{"formula": "MgCd2ZnTe2S2", "sg": "Cmm2", "xc": "DFT-LDA", "remark": "doubtful: it includes the strain energy of another functional's geometry", "mixing enthalpy with respect to P-42m MgCd2ZnTe4 and P-42m MgCd2ZnS4 [meV per atom]": 44.43}